DFT results

Pd3Cu2As (space group Cmmm) by DFT-r2SCAN -> bare intraband plasma frequency ħω_p 4.08 eV, smallest eigenvalue of the unscreened plasma frequency tensor 3.64 eV, negative of the ratio of the real to the imaginary part of the permittivity at 633 nm 0.43, solar absorptance of an opaque sample 36 %, daylight transmittance of a 10 nm film 25 %, energy width ΔE of the hyperbolic window 0.00 eV
ScHfRhIr (space group F-43m) by DFT-r2SCAN -> bare intraband plasma frequency ħω_p 5.60 eV, first (lowest) plasmon energy 12.67 eV, negative of the ratio of the real to the imaginary part of the permittivity at 633 nm 0.29, solar absorptance of an opaque sample 42 %, daylight transmittance of a 10 nm film 46 %, mean imaginary part of the interband dielectric function from 800 to 2500 nm 30
LaPdSn3 (space group I4mm) by DFT-r2SCAN -> bare intraband plasma frequency ħω_p 4.14 eV, smallest eigenvalue of the unscreened plasma frequency tensor 2.43 eV, first (lowest) plasmon energy 12.60 eV, negative of the ratio of the real to the imaginary part of the permittivity at 633 nm 0.13, solar absorptance of an opaque sample 38 %, daylight transmittance of a 10 nm film 18 %
Sr4Pd4Al (space group P4_2/n) by DFT-r2SCAN -> bare intraband plasma frequency ħω_p 2.58 eV, smallest eigenvalue of the unscreened plasma frequency tensor 2.13 eV, first (lowest) plasmon energy 6.51 eV, negative of the ratio of the real to the imaginary part of the permittivity at 633 nm 0.50, solar absorptance of an opaque sample 41 %, daylight transmittance of a 10 nm film 46 %
NbSn2 (space group P6_222) by DFT-r2SCAN -> bare intraband plasma frequency ħω_p 2.74 eV, smallest eigenvalue of the unscreened plasma frequency tensor 2.55 eV, first (lowest) plasmon energy 16.35 eV, solar absorptance of an opaque sample 47 %, daylight transmittance of a 10 nm film 17 %, energy width ΔE of the hyperbolic window 0.00 eV
TiPd4Sn (space group C2/m) by DFT-r2SCAN -> bare intraband plasma frequency ħω_p 3.52 eV, smallest eigenvalue of the unscreened plasma frequency tensor 2.97 eV, solar absorptance of an opaque sample 41 %, daylight transmittance of a 10 nm film 17 %, energy width ΔE of the hyperbolic window 0.00 eV, mean imaginary part of the interband dielectric function from 800 to 2500 nm 36
ScZr2N3 (space group Immm) by DFT-r2SCAN -> bare intraband plasma frequency ħω_p 6.94 eV, smallest eigenvalue of the unscreened plasma frequency tensor 5.98 eV, first (lowest) plasmon energy 2.71 eV, above-plasmon transparency window width 0.54 eV, negative of the ratio of the real to the imaginary part of the permittivity at 633 nm 5.8, solar absorptance of an opaque sample 22 %
ZrCuSiAs (space group P4/nmm) by DFT-r2SCAN -> bare intraband plasma frequency ħω_p 3.32 eV, smallest eigenvalue of the unscreened plasma frequency tensor 2.08 eV, first (lowest) plasmon energy 18.37 eV, solar absorptance of an opaque sample 50 %, daylight transmittance of a 10 nm film 23 %, energy width ΔE of the hyperbolic window 0.00 eV
SrMgGe3 (space group Cmcm) by DFT-r2SCAN -> bare intraband plasma frequency ħω_p 4.11 eV, smallest eigenvalue of the unscreened plasma frequency tensor 3.28 eV, first (lowest) plasmon energy 13.60 eV, solar absorptance of an opaque sample 50 %, daylight transmittance of a 10 nm film 32 %, energy width ΔE of the hyperbolic window 0.00 eV
Ta3VRu2 (space group Cmmm) by DFT-r2SCAN -> bare intraband plasma frequency ħω_p 3.10 eV, smallest eigenvalue of the unscreened plasma frequency tensor 2.97 eV, first (lowest) plasmon energy 16.26 eV, solar absorptance of an opaque sample 38 %, daylight transmittance of a 10 nm film 15 %, energy width ΔE of the hyperbolic window 0.00 eV
TbCo2B2 (space group I4/mmm) by DFT-r2SCAN -> bare intraband plasma frequency ħω_p 4.33 eV, smallest eigenvalue of the unscreened plasma frequency tensor 3.87 eV, first (lowest) plasmon energy 14.62 eV, solar absorptance of an opaque sample 47 %, daylight transmittance of a 10 nm film 30 %, energy width ΔE of the hyperbolic window 0.00 eV
Hf2Ti2C3 (space group C2/m) by DFT-r2SCAN -> bare intraband plasma frequency ħω_p 3.58 eV, smallest eigenvalue of the unscreened plasma frequency tensor 2.30 eV, solar absorptance of an opaque sample 53 %, daylight transmittance of a 10 nm film 31 %, mean imaginary part of the interband dielectric function from 800 to 2500 nm 18